* gas-phase ion-pair formation e⁻ + GeCl3(NMe2) → GeCl3⁻ + NMe2⁺ (rearranged) + e⁻: B2GP-PLYP-D3(BJ)//ωB97X-D3(BJ) (remark: not checked against measurements) E$_{th}$ (thermochemical, 0 K) 5.08 eV
* cubic Sc$_2$O$_3$, V$_{Sc}$-H$_{i}$ complex, charge 0, C1 symmetry, local vibrational mode: the 3rd highest of 4, mainly a stretch of O-O: DFT (r2SCAN) (remark: its lab check passed, but had no case like this) harmonic ¹⁶O → ¹⁸O isotope shift for the defect O atom -22.7 cm-1, harmonic mode shift Δν upon ¹⁸O labeling of one ¹⁶O site 1.50 Å away from the defect O -23.0 cm-1
* polar orthorhombic (Pca21) ZrO$_2$ with Ti on 12.5% of the cation sites, (001) film at -2% biaxial strain, one quasi-random Zr28Ti4O64 cell, uniform polarization reversal with the polar and spacer layers swapping roles: r2SCAN+rVV10 (remark: this method missed its lab check; real films switch at far lower fields) homogeneous-switching coercive field from the path's steepest slope, forward 11.3 MV/cm, E$_c$,int from the path's maximum slope, backward direction 10.9 MV/cm
* beta-Si$_3$N$_4$, Ag$_{Si}$ center, charge -2, spin 1/2, about Cs symmetry, nucleus: N with 2 Si at 1.65 Å and 1 Ag at 2.05 Å, 2.05 Å from the atom with the most spin: DD-PBE0 on HSE06 geometries isotropic hyperfine parameter A$_{iso}$ of ¹⁴N 19.8 MHz, dipolar hyperfine coupling T of ¹⁴N (A∥ = A$_{iso}$ + 2T) 4.82 MHz, e²Qq/h (¹⁴N) -1.93 MHz, N↑ − N↓ in the atom's Voronoi cell 0.096 electrons
* chlorine-doped P6₃mc GaN with 1.39% substitution on the nitrogen sublattice (6.1×10²⁰ dopant atoms/cm³), periodic array of neutral dopants, at the undoped r2SCAN lattice: DFT (r2SCAN) (remark: not checked against measurements) spin–orbit coupling (SOC) contribution to the Fermi level position above the conduction band bottom for rigid-band filling of the pure host to the same electron density 0.000 eV
* the reaction CH3C(CH2)CH3* → CH3C(CH2)CH2* + H* on Al/Cu-terminated η2-CuAl(001) (axes b < c < a): optB88-vdW//rev-vdW-DF2 (remark: the same calculation in rev-vdW-DF2 missed its lab check) reaction barrier measured from the adsorbed reactant 1.26 eV, apparent activation barrier, referenced to the gas-phase reactant 0.01 eV
* dissociation step *Al(CH$_3$)$_3$ → *Al(CH$_3$)$_2$ + *CH$_3$ on Al/Mo(321) with 5.4 Al atoms per nm² already on the surface, 1.11 nm² cell: harmonic transition-state theory on rev-vdW-DF2 (remark: this method missed its lab check on clean surfaces' barriers; an adsorbed state may be short-lived; it may split as it lands; the barrier may be too low, as DFT didn't follow the whole path; may be too fast, as any rise to the separated fragments isn't counted) log₁₀ of the forward rate constant k$_f$ (s⁻¹) at 200 °C 12.4, log₁₀ of the forward rate constant k$_f$ (s⁻¹) at 300 °C 12.5, log₁₀ of the forward rate constant k$_f$ (s⁻¹) at 400 °C 12.5
* the gas-phase silylation ReCl5 + SiH4 → Re(SiH3)Cl4 + HCl: ωB97M-V//ωB97X-D3(BJ) (remark: not checked against measurements; strong spin-orbit coupling is left out) heat of reaction ΔH at 298 K 19.8 kJ mol⁻¹, Gibbs free energy of reaction at 100 °C and 1 bar 11.2 kJ mol⁻¹, Gibbs free energy of reaction at 200 °C and 1 bar 9.4 kJ mol⁻¹, Gibbs free energy of reaction at 300 °C and 1 bar 7.5 kJ mol⁻¹, Gibbs free energy of reaction at 400 °C and 1 bar 5.6 kJ mol⁻¹
* PtCoO2 in R-3m, delafossite structure, in shear on (0001) along [0-110], other stresses relaxed: DFT (r2SCAN) (remark: run without spin, though a magnetic state lies lower at the highest stress) strain energy at 21% shear strain 129.3 meV per atom, strain energy at 24.5% shear strain 179.8 meV per atom, strain energy at 28% shear strain 240.1 meV per atom, strain energy at 31.5% shear strain 310.6 meV per atom, strain energy at 35% shear strain 391.4 meV per atom, strain energy at 38.5% shear strain 478.9 meV per atom
* aqueous cleavage of the Si-H bond of SiH2(CH3)-H (a cluster model of hydrogen-rich SiC or SiCO) by HF, 3 further explicit waters, etchant at 1 mol/L, direct path with no adduct: ωB97M-V/SMD//B3LYP-D4 (remark: this method missed its lab check) E$_{el}$(reactant complex) − E$_{el}$(separated reactants) -12.2 kJ mol⁻¹, TS ΔE$_{el}$ vs. isolated reactants (Si-F forming, Si-H breaking, 4 H transfers) 53.0 kJ mol⁻¹, relative electronic energy of the product complex (separated reactants set to zero) -68.9 kJ mol⁻¹
* fluorine incorporated in place of oxygen in a low-density amorphous InGaZnO$_4$ network (mass density 5.53 g/cm³), at an O site originally bonded to Zn at 1.96 Å, In at 2.05 Å, In at 2.07 Å: hybrid DFT (HSE06) (remark: a learned potential made the glass; not checked against measurements; one site in one model) Fermi level, counted upwards from the conduction band minimum, at which the ion takes two electrons and parts into a neutral O vacancy and a distant ion (charge +1) 0.29 eV
* [Hf(C$_4$H$_3$O$_6$)(H$_2$O)$_5$]⁺ in aqueous solution, dodecahedral, singlet, ligand bound by 1 alcohol O and 2 carboxyl O, protonated at alcohol O; ligand, in any protonation state: L-tartrate: B3LYP-D4/C-PCM with no outer waters highest vibrational wavenumber in the harmonic approximation 3828 cm-1
* amorphous oxide of In and Zn in the atomic ratio 1:2, O atom (bonded to 2 In and 2 Zn; 2.95 Å from the defect) at an O vacancy (charge +2; the missing O was bonded to 2 In and 2 Zn; nearest metals Zn at 2.2 Å, In at 2.5 Å, Zn at 2.6 Å, In at 2.6 Å and Zn at 3.3 Å): HSE06 on r2SCAN geometries (remark: such values missed their lab check; a learned potential made the glass) C_Q(¹⁷O) -2.72 MHz
* hydroxylated α-cristobalite SiO$_2$(101) (single silanols, 4.9 OH/nm²), reaction O-AlMeCl* + N2O → O-AlCl(OMe)* + N2 (oxidant's insertion; following O-H* + AlMe2Cl → O-AlMeCl* + CH4; the grafted Al is bonded to one O and one OH of the surface), 1.63 nm² cell: r2SCAN+rVV10 TS bond length of the new Al-O bond 1.88 Å, TS bond length of the new C-O bond 2.23 Å, TS bond length of the scissile Al-C bond 2.09 Å, TS bond length of the scissile O-N bond 1.52 Å, TS imaginary frequency (lower bound) 746 cm-1
* interface-adjacent H interstitial at the coherent In$_{0.5}$Ga$_{0.5}$As/InP(001) heterointerface, 1.1 Å into the InP from interface 1, bonded to 1 P at charge +1, bonded to 2 In at charge -1: hybrid DFT (HSE06) (remark: one site in one model; this method missed its lab check) isotropic hyperfine coupling constant A$_{iso}$ of the 115In nucleus with the most spin density, charge state 0 3750.5 MHz
* slab of Pca2_1 Hf$_{0.5}$Zr$_{0.5}$O$_2$(001) in contact on both sides with the Si face of short-circuited CoSi$_2$(001) electrodes, 8 cation planes thick, ordered alloy, fluorite-type CoSi2 strained to fit the film, abrupt single-domain model, polarization counted from cubic fluorite, with 1/2 F added for each outermost cation at its top interface, polarized toward the top interface, at the interface that the polarization points away from: r2SCAN+rVV10 (remark: not checked against measurements; the electrode is strained by up to 5.1%) areal density of contacts between oxygen in the film and silicon in the electrode 7.6 per nm², min. contact length (film O to electrode Si) 1.68 Å, average length of interfacial contacts between O atoms of the film and Si atoms of the electrode 1.68 Å, areal density of contacts between zirconium in the film and silicon in the electrode 11.4 per nm², min. contact length (film Zr to electrode Si) 3.15 Å, average length of interfacial contacts between Zr atoms of the film and Si atoms of the electrode 3.31 Å
* zincblende InP, Be$_{In}$ center, charge -1, atom: In with 4 P at 2.56 to 2.58 Å, 4.1 Å from the defect: HSE06 ΔSCF on r2SCAN geometries (remark: such values missed their lab check, which had only other elements; one k-point can split like atoms by about 0.3 eV) change in indium 3d binding energy from its perfect-crystal value -0.28 eV
* cubic GaSb in F$\bar{4}$3m, cubic, Sb PKA, bonded to 4 Ga, 144-atom cell at 0 K, kicked about 3° off [100], 52° from pointing at a bonded neighbour, on a line that passes 2.0 Å from the Ga atom 4.7 Å ahead, one trajectory after a recoil of 13.1 eV: DFT (r2SCAN) (remark: not checked against measurements) excess potential energy ΔE$_{pot}$ over the pristine lattice at the trajectory's highest-energy snapshot 11.03 eV
* amorphous oxide of In and Ga in the atomic ratio 3:1, O atom (bonded to 3 In; 2.91 Å from the defect) at interstitial H (charge -1; as H on metal; nearest metals In at 1.9 Å, In at 2.0 Å, Ga at 2.7 Å, In at 3.2 Å and In at 3.2 Å): DFT (r2SCAN) (remark: not checked against measurements; a learned potential made the glass; usually not the lowest form at this charge; includes a lasting rearrangement of the glass; without the cell's charged background, about 0.2 eV higher per unit of positive charge; with the core hole its sign may differ) O 1s binding energy shift in the initial-state approximation, relative to the O mean in the pristine film -0.40 eV, initial-state chemical shift of the O 1s XPS binding energy from the same atom's defect-free value -0.03 eV
* amorphous In-Ga-Zn-O (In:Ga:Zn = 1:1:2), O atom (bonded to 4 Zn; 2.79 Å from the defect) at an O vacancy with one H 3.1 Å away (charge -1; as H on metal; the missing O was bonded to 1 In, 1 Ga and 2 Zn; the metals nearest to the vacant site are In at 1.7 Å, In at 2.1 Å, Zn at 2.2 Å, Ga at 2.7 Å and Zn at 3.2 Å): DFT (r2SCAN) (remark: such values missed their lab check; a learned potential made the glass; metals trap two of the electrons, and in HSE06 such forms are almost never as stable as charge +1; includes a lasting rearrangement of the glass) C_Q(¹⁷O) -1.35 MHz, quadrupolar asymmetry 0.31
* 2H-MoSe$_2$, Pb$_{Mo}$ center: r2SCAN+rVV10 Pb–Se nearest-neighbour bond length for charge -2 2.70 Å, displacement of Pb from the lattice site in charge state -2 0.20 Å
* aqueous [PtBr(H2O)3]⁺, square planar, singlet: ωB97M-V/SMD//B3LYP-D4 with no outer waters Pt-Br bond order (Wiberg) 0.62, min. Pt–O(aqua) Wiberg bond order (WBO) 0.27, largest Pt–water Wiberg bond order 0.37
* gas-phase silylation reaction WOCl$_4$ + Si$_2$Cl$_6$ → WO(SiCl$_3$)Cl$_3$ + SiCl$_4$: PW6B95-D3(BJ)//ωB97X-D3(BJ) (remark: not checked against measurements) heat of reaction ΔH at 298 K -20.4 kJ mol⁻¹
* rutile TiO$_2$, V$_{Ti}$ center, net spin 1 μB at charge -3 and 0 μB at charge -4: DD-r2SCAN (remark: one charge is never the lowest (negative U); depends on the cell's size; such values missed their lab check) ħΩ (charge -3, -3/-4 configuration coordinate) 34 meV, structural relaxation energy of the q = -4 state from the atomic positions of the q = -3 state 1.57 eV, Huang–Rhys S of the final charge state -4 after a vertical transition at the geometry of charge state -3 36, ħΩ (charge -4, -3/-4 configuration coordinate) 39 meV, emission FWHM at 0 K for electron capture in charge state -3 0.61 eV